Fe1 Na2 O4 (No. 63) was studied in HSE06 hybrid DFT, where its calculated smallest direct band-gap energy Eg,dir equals 3.35 eV.
SbP3O9 (Cc) was studied in HSE06 hybrid DFT, where its calculated smallest direct band-gap energy Eg,dir equals 6.13 eV, its calculated band gap in the presence of spin-orbit coupling equals 5.97 eV and its calculated smallest direct gap including spin–orbit coupling (SOC) equals 6.05 eV.
As2 Ba1 Cu1 O7 (No. 14) was studied in HSE06 hybrid DFT, where its calculated smallest direct band-gap energy Eg,dir equals 4.38 eV.
Ac2 Cs1 Li1 Se4 (No. 63) was studied in r2SCAN+rVV10, where its calculated smallest direct band-gap energy Eg,dir equals 2.26 eV and its calculated band gap in the presence of spin-orbit coupling equals 2.19 eV.
CsKNbSeS2 (P-1) was studied in HSE06 hybrid DFT, where its calculated smallest direct band-gap energy Eg,dir equals 2.05 eV and its calculated band gap in the presence of spin-orbit coupling equals 1.83 eV.
Within HSE06 hybrid DFT, As2 O7 Zn2 (No. 15) is found to have a calculated smallest direct band-gap energy Eg,dir of 4.17 eV and a calculated band gap in the presence of spin-orbit coupling of 4.17 eV.
Within HSE06 hybrid DFT, Cu1 S4 Sc1 Zr1 (No. 74) is found to have a calculated smallest direct band-gap energy Eg,dir of 0.75 eV, a calculated band gap in the presence of spin-orbit coupling of 0.75 eV and a calculated smallest direct gap including spin–orbit coupling (SOC) of 0.75 eV.
Within HSE06 hybrid DFT, LiTb2CuO2Se2 (P-4m2) (remark: 4f levels left out) is found to have a calculated smallest direct band-gap energy Eg,dir of 2.94 eV.
Br1 Cs4 F1 S1 (No. 11) was studied in HSE06 hybrid DFT, where its calculated smallest direct band-gap energy Eg,dir equals 2.74 eV and its calculated band gap in the presence of spin-orbit coupling equals 2.72 eV.
Within HSE06 hybrid DFT, Ag3 S4 V1 (No. 15) is found to have a calculated smallest direct band-gap energy Eg,dir of 1.60 eV and a calculated band gap in the presence of spin-orbit coupling of 1.22 eV.
As2 F12 Mn1 (No. 2) was studied in HSE06 hybrid DFT, where its calculated smallest direct band-gap energy Eg,dir equals 5.43 eV.
Within HSE06 hybrid DFT, C16H16CdN6O8 (No. 2) is found to have a calculated smallest direct band-gap energy Eg,dir of 4.31 eV and a calculated band gap in the presence of spin-orbit coupling of 4.29 eV.
Within HSE06 hybrid DFT, Ga2 S2 Se2 Sr1 (No. 66) is found to have a calculated smallest direct band-gap energy Eg,dir of 3.31 eV and a calculated band gap in the presence of spin-orbit coupling of 3.21 eV.
Within HSE06 hybrid DFT, ordered Mg0.5Hg0.5Se (No. 8) is found to have a calculated smallest direct band-gap energy Eg,dir of 1.58 eV, a calculated band gap in the presence of spin-orbit coupling of 1.48 eV and a calculated smallest direct gap including spin–orbit coupling (SOC) of 1.50 eV.
Cr1 Na6 P4 (No. 186) was studied in r2SCAN meta-GGA, where its calculated smallest direct band-gap energy Eg,dir equals 0.69 eV.
Hf2 N2 O1 (No. 1) was studied in HSE06 hybrid DFT, where its calculated smallest direct band-gap energy Eg,dir equals 3.16 eV, its calculated band gap in the presence of spin-orbit coupling equals 3.15 eV and its calculated smallest direct gap including spin–orbit coupling (SOC) equals 3.16 eV.